Calculations on Ni3 O5 Se1 (R3) with r2SCAN+rVV10 (remark: doubtful: the run may have ended in a false, metastable or unconverged electronic or spin state) yield a total magnetic moment per atom of 0.2 μB per atom.